Task: estimate the r2SCAN meta-GGA result for a free-standing 1.24 nm thick (111) film of TiSi2 [Fddd] (with a the shortest axis and c the longest, 20 atomic layers, both faces Si-terminated and cut 0.28 Å above the next Si layer, with 4.4 F atoms/nm² adsorbed in an ordered layer on the top face).
Answer: relaxed interlayer spacing (layers 1 and 2 from the top) 0.398 Å, relaxed interlayer spacing (layers 2 and 3 from the top) 0.686 Å and relaxed interlayer spacing (layers 3 and 4 from the top) 0.373 Å